NbTaCs2O6 (Fm-3m) by SCAN (remark: doubtful) -> harmonic mean of the directional hole effective masses 0.607 mₑ
Hf3ZrO8 (I-42m) by PBE (remark: doubtful) -> harmonic mean of the directional hole effective masses 1.609 mₑ
yttrium orthoniobate (P$\bar{4}$m2, No. 115) by revTPSS -> harmonic mean of the directional hole effective masses 1.332 mₑ
ordered W$_{0.5}$Mo$_{0.5}$Te$_{0.5}$Se$_{1.5}$ (P1, No. 1), +2% uniaxial strain along [001], other dimensions held by r²SCAN+rVV10 -> harmonic mean of the directional hole effective masses 0.968 mₑ, strain energy 4.653 meV atom⁻¹, applied uniaxial stress (σ > 0 for tension) 3.286 GPa
CdI2-type hafnium(IV) sulfide by GLLB-SC -> harmonic mean of the directional hole effective masses 0.739 mₑ
MoSSe, two-dimensional crystal, +3% biaxial strain in its plane by GFN1-xTB (tight binding) -> harmonic mean of the directional hole effective masses 1.204 mₑ, strain energy 17.16 meV atom⁻¹, mean normal membrane stress (tension positive) 2.728 N/m
lithium aluminum diselenide (R3m, No. 160) by PBE -> harmonic mean of the directional hole effective masses 0.683 mₑ
Pb$_2$HfSnO$_6$ (P4/mmm, No. 123) by PBE -> harmonic mean of the directional hole effective masses 1.721 mₑ
ordered Sc$_{0.5}$In$_{0.5}$N (P4/mmm, No. 123), -1.5% uniaxial strain along [001] by WC (remark: doubtful) -> harmonic mean of the directional hole effective masses 0.577 mₑ
ZrPtS4 (P2/m) by r²SCAN -> harmonic mean of the directional hole effective masses 0.538 mₑ
ordered AlAs$_{0.5}$Sb$_{0.5}$ (P3m1, No. 156), +2% uniaxial strain along [1-100] by LDA (remark: doubtful: the gap is so narrow that the bands may be inverted) -> harmonic mean of the directional hole effective masses 0.238 mₑ
GaB$_2$N$_2$P (P3m1, No. 156), at 15 GPa by LDA -> harmonic mean of the directional hole effective masses 0.371 mₑ
ordered Sn$_{0.5}$Ge$_{2.5}$N$_4$ (F$\bar{4}$3m, No. 216), -1.6% uniaxial strain along [001] by GLLB-SC (remark: doubtful) -> harmonic mean of the directional hole effective masses 1.015 mₑ
titanium(IV) oxide (P3$_2$21, No. 154), -0.8% uniaxial strain along [1-100] by PBEsol (remark: doubtful) -> harmonic mean of the directional hole effective masses 1.676 mₑ [measured: unstrained TiO2 (anatase, I41/amd): hole mass 0.8 m_e (298 K)]
SrPbHf2O6 (Fm-3m), on the lattice of SrCaHf2O6 by SCAN (remark: doubtful) -> harmonic mean of the directional hole effective masses 1.471 mₑ
Ge$_2$As$_2$Te$_5$ (P$\bar{3}$m1, No. 164), +1.6% biaxial strain in the (0001) plane by rSCAN (remark: doubtful: the gap is so narrow that the bands may be inverted) -> harmonic mean of the directional hole effective masses 0.079 mₑ
ordered In$_{0.5}$Al$_{0.5}$N (P3m1, No. 156) by r²SCAN -> harmonic mean of the directional hole effective masses 0.546 mₑ
Si3N4 (Fd-3m), on the lattice of Ge3N4 by GLLB-SC (remark: doubtful) -> harmonic mean of the directional hole effective masses 0.933 mₑ
ordered Hf$_{0.25}$Zr$_{0.75}$O$_2$ (Immm, No. 71) by r²SCAN -> harmonic mean of the directional hole effective masses 1.973 mₑ
ordered Ba$_{0.5}$Sr$_{0.5}$HfO$_3$ (P4/mmm, No. 123) by revPBE (remark: doubtful) -> harmonic mean of the directional hole effective masses 1.276 mₑ
LuScSi$_2$Se$_7$ (C2, No. 5), at 8 GPa by PW91 -> harmonic mean of the directional hole effective masses 0.352 mₑ
SnSi6C7 (R3m), -1.5% uniaxial strain along [0001] by PBEsol -> harmonic mean of the directional hole effective masses 0.628 mₑ, strain energy 3.948 meV atom⁻¹, applied uniaxial stress (σ > 0 for tension) -7.551 GPa
Ca3PH3 (Pm-3m) by PBEsol -> harmonic mean of the directional hole effective masses 1.716 mₑ
CaAl$_2$ZrO$_6$ (R32, No. 155) by rSCAN -> harmonic mean of the directional hole effective masses 1.002 mₑ
SnSi3O8 (P2/m), +1.5% uniaxial strain along [001] by PBEsol+D3(BJ) -> harmonic mean of the directional hole effective masses 1.391 mₑ
ZnSnO3 (C2/m), +1.5% shear strain between [100] and [010] by PBE (remark: doubtful) -> harmonic mean of the directional hole effective masses 3.040 mₑ
Cd$_2$ZnTe$_3$ (I$\bar{4}$m2, No. 119) by PBE+D3(BJ) -> harmonic mean of the directional hole effective masses 0.164 mₑ
GeYSb$_3$Te$_7$ (P3m1, No. 156) by LDA -> harmonic mean of the directional hole effective masses 0.159 mₑ
TaNb3N4 (Pmm2) by WC -> harmonic mean of the directional hole effective masses 0.831 mₑ
ordered Sn$_{0.25}$Ge$_{0.25}$Si$_{0.5}$O$_2$ (Immm, No. 71), +2% uniaxial strain along [100], other dimensions held by r²SCAN -> harmonic mean of the directional hole effective masses 1.347 mₑ, strain energy 6.090 meV atom⁻¹, applied uniaxial stress (σ > 0 for tension) 10.99 GPa
ordered K$_{1.5}$Na$_{0.5}$TeO$_3$ (P$\bar{3}$, No. 147) by optB86b-vdW -> harmonic mean of the directional hole effective masses 1.972 mₑ
B3P2As (Imm2) by GFN1-xTB (tight binding) -> harmonic mean of the directional hole effective masses 0.224 mₑ, Hill-averaged shear modulus G$_H$ 132.7 GPa, modulus of elasticity (Hill average) 311.3 GPa, polycrystalline Poisson's ratio ν (Hill average) 0.173, empirically estimated Vickers hardness 20.04 GPa